DFT results

crystal; space group; case; theory; remark; result
zinc blende InP; F-43m; H–Mg complex (Hᵢ–Mg_In); HSE; -; "complex binding energy for Fermi energy at the valence band edge (energy cost of separating the pair) 0.67 eV; complex binding energy for Fermi energy at mid-gap (energy cost of separating the pair) 0.67 eV; complex binding energy for Fermi energy at the conduction band edge (energy cost of separating the pair) 0.61 eV; complex binding energy for neutral defects (energy cost of separating the pair) 2.02 eV"
Ag₂BeS₄Sn; I-4; Sn antisite on the Be site, Δμ at the growth limit of lowest defect ΔHf; r2SCAN with HSE06 band edges; further charges may be stable; "formation energy (charge +2, Fermi level at VBM) -0.93 eV; formation energy (charge +1, Fermi level at VBM) 0.28 eV; formation energy (charge 0, Fermi level at VBM) 1.44 eV"
La₅O₁₅Ti₄; P-3c1; -; r²SCAN; -; calculated full band gap of the gapped spin channel 3.46 eV
Ba₁₁In₆O₃ (101); I4/mcm; terminated by a half-occupied layer of Ba, with Ba and Ba beneath; r²SCAN; -; electron work function 2.29 eV
calcite-type BO₃V (10-11); -; terminated by a half-occupied layer of BO, with O beneath, from the bulk band edges; HSE; -; ionization potential (IP) 7.15 eV
KNa₂O₉P₃; P-1; K vacancy; r2SCAN with HSE06 band edges; further charges may be stable; "(0/-) level relative to the valence band maximum 1.93 eV; (0/-) level's depth below the conduction band minimum 5.23 eV"
BaGeO₆Te; P312; F on the O site, Δμ at the growth limit of lowest defect ΔHf; r2SCAN with HSE06 band edges; further charges may be stable; formation energy with the Fermi level at midgap 0.52 eV
Cu4Si; I4/m; (110) surface, ending in Cu over Si; r²SCAN; -; electron work function 4.16 eV